Simulation summary

(Sr, Ge) co-doped layered hexagonal AlN with 8.33% Sr and 8.33% Ge on the cation sites, layers held flat (cell and ions relaxed to zero stress, single Al$_{40}$Sr$_{4}$Ge$_{4}$N$_{48}$ SQS cell) was studied in DFT (PBEsol) (remark: not checked against measurements), where its lattice constant a equals 3.386 angstrom and its lattice parameter c equals 4.283 angstrom.
F on O's site next to Ti on Zr's site in monoclinic ZrO2 (P21/c) (charge 0, spin 1/2, on the O site with 3 Zr at a mean 2.09 Å, about C1 symmetry, nucleus: Zr with 7 O at 2.06 to 2.29 Å, 3.38 Å from the atom with the most spin) was studied in r²SCAN on HSE06 geometries, where its net unpaired spin inside the atomic Voronoi polyhedron equals 0.006 electrons.
The band of the Si-H stretch of SiH bonded to two Ge and Si (one mode per cell) at the reacting site after the step AsH3(g) → AsH2* + H* (at the two atoms of one dimer (bare Si and bare Si)) on clean Si0.25Ge0.75(001)-2×1 (2.5 nm² cell) was studied in rev-vdW-DF2 (remark: the product may have lower forms), where its harmonic vibrational frequency equals 2077 cm^-1.
Within RPBE on rescaled r²SCAN geometries, an additional B atom in a-Ti$_{42}$Si$_{8}$N$_{50}$ (in one cell, at the most stable site, with nearby atoms N 1.43, N 1.46, Si 2.06, Ti 2.39, Ti 2.76 Å away, without zero-point energy) (remark: not checked against measurements; a most stable site has a host atom moved to another place, and a lower one may have been missed; a learned potential made the glass) is found to have a minimum solution energy over sites, per atom, relative to α-rhombohedral B of -0.59 eV.
the reaction Si(CH3)2(N(C(CH3)(NCH(CH3)2))(CH(CH3)2))* → iPr-amd* + Si(CH3)2* on Co(0001) (iPr-amd: N,N'-diisopropylacetamidinate) was studied in optB88-vdW//rev-vdW-DF2 (remark: the same calculation in rev-vdW-DF2 missed its lab check), where its activation barrier relative to the adsorbed reactant equals 0.69 eV.
A K-for-Si substitution (K$_\text{Si}$) in 4H-carborundum (4H, site Si_k, q = +1, 2S = 2, n$_{def}$ = 1 × 10²⁰ cm⁻³, no phonon-carrier scattering) was studied in r²SCAN + T-matrix and Boltzmann transport (remark: this method missed its lab check on dopants that give free carriers; the defect's scattering is probably a little low; leaves out scattering by the defect's spin or reorientation), where its defect contribution to the mean phonon scattering rate at 2 THz equals 1.2 ns⁻¹, its defect contribution to the mean phonon scattering rate at 3 THz equals 10 ns⁻¹, its defect contribution to the mean phonon scattering rate at 4 THz equals 160 ns⁻¹, its defect contribution to the mean phonon scattering rate at 6 THz equals 120 ns⁻¹, its defect contribution to the mean phonon scattering rate at 8 THz equals 110 ns⁻¹ and its defect contribution to the mean phonon scattering rate at 12 THz equals 110 ns⁻¹.
Within r²SCAN on r²SCAN+rVV10 geometries, a surface Ga atom (bonded to 4 O, and to O of the adsorbate; 1.9 Å below the adsorbate-free surface's top heavy atom) beside the adsorbed product of the step OH* + EtOH → OEt* + H2O on (010) β-Ga$_{2}$O$_{3}$ hydroxylated to 5.8 bridging and 5.8 terminal OH/nm² (adsorption density 0.73 nm⁻²) (remark: the product may have lower forms) is found to have a Bader charge on Ga in the ground state of 1.95 e and a Bader charge on Ga in the core-hole state, including the charge of the hole of 2.34 e.
the reaction NH3* → NH2* + H* on Mo(110) precovered with 1.7 acac per nm² (1.75 nm² cell, acac: acetylacetonate) was studied in r²SCAN+rVV10//rev-vdW-DF2 (remark: the same calculation in rev-vdW-DF2 missed its lab check on clean surfaces' barriers; the search may have missed a lower arrangement of the layer; any barrier to entering the layer is left out), where its apparent activation energy relative to the gas-phase reactant equals -0.35 eV.
Within harmonic transition-state theory on r²SCAN+rVV10//rev-vdW-DF2, the surface dissociation step SiH$_{2}$Cl* + * → SiHCl* + H* on Si/Ti-terminated Ti$_{5}$Si$_{3}$(0001) (remark: the same calculation in rev-vdW-DF2 missed its lab check on barriers; run without spin, with rev-vdW-DF2's change with spin added; the program warned about an electronic state) is found to have a log10 of the rate constant of the forward reaction in s⁻¹ at 200 °C of 7.6, a log10 of the rate constant of the forward reaction in s⁻¹ at 300 °C of 8.6, a log10 of the rate constant of the forward reaction in s⁻¹ at 400 °C of 9.2 and a log10 of the reverse rate constant in s⁻¹ at 300 °C, per site at unit coverages of 1.3.
Within PBEsol ΔSCF on r²SCAN+rVV10 geometries, an N atom (bonded to 2 C and Si) of intact adsorbed SiH2(NMe2)2 on hydroxylated monoclinic HfO2(-111), with 2.3 terminal OH and 2.3 bridging OH per nm² (coverage 0.76 per nm²) (remark: its lab check passed, but had no case like this; a bond of the surface opens) is found to have a N 1s core ionization energy (relative to the vacuum level of the surface with no adsorbate, calibrated using one experimental peak) of 403.43 eV.
Within PBE0-D3(BJ)//ωB97X-D3(BJ), the gas-phase dissociative ionization e⁻ + PMe2(SiMe3) → PMe2⁺ + SiMe3 + 2 e⁻ (remark: not checked against measurements) is found to have a thermochemical threshold at 0 K of 10.94 eV.
A surface O atom (bonded to H and 2 La, and to In of the adsorbate; donating an H bond to O; 0.2 Å above the adsorbate-free surface's top heavy atom) beside the adsorbed product of the step O-H* + InMe3 → O-InMe2* + CH4 on hydroxylated hexagonal La$_{2}$O$_{3}$(0001) (10.0 OH/nm²) (adsorption density 0.83 nm⁻²) was studied in r²SCAN on r²SCAN+rVV10 geometries (remark: one of several forms of this termination; the surface is metastable, as it has a lower form; the product may have lower forms; a little less sure, as it converged slowly), where its Bader charge on O in the core-hole state, including the charge of the hole equals -0.88 e.